* monoclinic NiPtTi₂Si₄ [Pm, monoclinic]: PBE cell parameter a 5.416 angstrom, unit-cell parameter b 3.666 angstrom, unit cell dimension c 6.011 angstrom, density 6.426 g/cc, ⟨dNN⟩ 2.412 angstrom, conventional-cell β 90.56 deg
* SnGeSSe [Pm]: rev-vdW-DF2 cell parameter a 8.837 angstrom, unit-cell parameter b 3.943 angstrom, unit cell dimension c 11.11 angstrom, density 5.186 g/cc, ⟨dNN⟩ 2.581 angstrom, conventional-cell β 90.11 deg